Simulation summary

Pca21-phase Hf0.5Zr0.5O2 doped with 6.25% Gd and 3.12% Ce (cation-site basis) and containing 1.56% compensating O vacancies (O-site basis), zero stress, single Zr15Hf14Gd2CeO63 SQS, single domain, axis 1 ∥ long axis, axis 3 ∥ P (fluorite reference) | r²SCAN+rVV10 | e33 (clamped-ion): 0.58 C/m² | ionic contribution to the piezoelectric coefficient e33: -2.00 C/m² | clamped-ion C33: 423 GPa
CaCu (space group P21/m), r2SCAN structure, axes b < a < c | r²SCAN + Boltzmann transport with a constant mean free path (remark: this method missed its lab check; so anisotropic that a polycrystal's value can lie far from the mean) | direction-averaged ordinary low-field Hall coefficient R_H at 295 K (negative for electrons): -3.96 ×10⁻¹⁰ m³/C
the reaction MoO2Br2* + Al* → MoO2Br* + AlBr* on Mo(110) | harmonic transition-state theory on RPBE//rev-vdW-DF2 (remark: close to its periodic image, so may depend on the cell's size) | log10(k_f/s⁻¹) at 200 °C, per site at unit coverages: 2.5 | log10(k_f/s⁻¹) at 300 °C, per site at unit coverages: 4.3 | log10(k_f/s⁻¹) at 400 °C, per site at unit coverages: 5.6 | log10 of the backward rate constant in site⁻¹ s⁻¹ at 300 °C and unit coverages: 1.9
bare tungsten(110), bis(ethylbenzene)molybdenum adsorbed, A = 1.13 nm² per cell | r²SCAN+rVV10 (remark: a lower, reacted state exists; a structure isn't fully relaxed; crowded by its periodic images; the adsorbed molecule has a nearly broken bond) | adsorption energy of the intact molecule, negative when bound: -4.71 eV
wurtzite zinc oxide (space group P6_3mc, #186), In atom occupying a Zn lattice site complexed with a N atom occupying an O lattice site, charge 0, atom: Zn with 1 N at 1.93 Å and 3 O at 1.99 to 2.00 Å, 1.9 Å from the defect | r2SCAN | ground-state q_Bader(Zn): 1.21 e | Bader charge difference Δq of Zn (defective minus pristine crystal): -0.06 e
B5Cu3Pt9 (space group P-62m, #189), r²SCAN geometry | HSE06 | resistivity–mean free path product for transport along a, constant-λ approximation: 61.9 ×10⁻¹⁶ Ω m² | (ρ₀λ)_c, constant mean free path: 11.4 ×10⁻¹⁶ Ω m² | ρλ (constant λ, from direction-averaged σ): 25.0 ×10⁻¹⁶ Ω m²
one In adatom on unsupported monolayer graphene bearing a divacancy in the 555-777 configuration, adsorption site, 70-atom periodic sheet | r²SCAN+rVV10 | work function on the adatom side of the sheet: 4.28 eV
Ni(CH3C(CH2)CH3)Cl adsorbed on Al/Ni-terminated NiAl(110) | optB88-vdW//rev-vdW-DF2 (remark: the same calculation in rev-vdW-DF2 missed its lab check) | formation energy relative to Ni(s), CH4(g), HCl(g) and H2(g): 1.43 eV